Compound & Space group & Method & Volume-specific absorption cross-section σ_abs/V of a small sphere in H₂O (400–700 nm) [μm²/μm³] & Volume-specific absorption cross-section σ_abs/V of a small sphere in H₂O (700–1350 nm) [μm²/μm³] \\
\hline
SrNiBi₃ & Pmn2₁, orthorhombic & r2SCAN+rVV10 & 16 & 5.2 \\
Ta₄Nb₂W₃ & P3̄m1, trigonal & r2SCAN & 13 & 5.6 \\
ScRhGa₃ & Pm3̄m, cubic & r2SCAN & 13 & 5.6 \\
CaPdPb & Pnma, orthorhombic & r2SCAN & 23 & 6.6 \\
Ti2GeSi3 & C2221 & r2SCAN & 11 & 5.5 \\
LiPdH & P4/mmm, tetragonal & r2SCAN & 17 & 19 \\
Y₅BiSb₄ & R3̄m, rhombohedral & r2SCAN+rVV10 & 12 & 4.4 \\
HfCo₂Zn & Fm3̄m, cubic & r2SCAN & 14 & 4.9 \\
Sc₄InN₃ & P6₃/mmc, hexagonal & r2SCAN & 22 & 9.2 \\
Sc₆Ru₅Ga & Immm, orthorhombic & r2SCAN & 15 & 6.4 \\
BaLaS₂ & P6₃/mmc, hexagonal & r2SCAN+rVV10 & 9.6 & 30 \\
Pt2HfIn & P63/mmc & r2SCAN & 11 & 7.4 \\
Y3Pd2Ag2 & Cmmm & r2SCAN & 25 & 7.7 \\
Au₆Zn₁₂Ga & R3̄, rhombohedral & r2SCAN & 9.0 & 2.9 \\
Rh₃Pt₃Sn₂ & Pmmm, orthorhombic & r2SCAN & 10 & 2.5 \\
LaPtGa & Pnma, orthorhombic & r2SCAN & 19 & 5.3 \\
Ca2Cu3Ga5 & P-4m2 & r2SCAN & 13 & 4.1 \\
ZrTiPt₆ & P6₃/mmc, hexagonal & r2SCAN & 6.7 & 2.6 \\
Y2RhIrAl & Imm2 & r2SCAN & 15 & 5.9 \\
Ti₂Zn₃In₃ & Pmmm, orthorhombic & r2SCAN & 11 & 4.8 \\
Ag₂BiSbTe₄ & I4̄m2, tetragonal & r2SCAN+rVV10 & 12 & 2.7 \\
Ti2MnIr2CuAl2 & P-4m2 & r2SCAN & 8.5 & 4.3 \\
Mg₃Pt₄Al & P4/mmm, tetragonal & r2SCAN & 19 & 4.9 \\
Sc₃Si₅ & Fdd2, orthorhombic & r2SCAN & 12 & 4.4 \\
Zr₂Pt₂Bi & P4/mbm, tetragonal & r2SCAN & 14 & 3.7 \\
La₂PdSn₈ & P4/mmm, tetragonal & r2SCAN & 13 & 2.5 \\
VFeB₄ & P6/mmm, hexagonal & r2SCAN & 15 & 3.3 \\
LuNbOs₂ & P4/mmm, tetragonal & r2SCAN & 7.3 & 3.3 \\
La₄Bi₂AsP & P2/m, monoclinic & r2SCAN+rVV10 & 10 & 5.6 \\
Co & Fm3̄m, cubic & r2SCAN & 15 & 4.0 \\
MgPd₂Si & Cmcm, orthorhombic & r2SCAN & 21 & 5.6 \\
HfMoN & P4/nmm & r2SCAN & 11 & 6.8 \\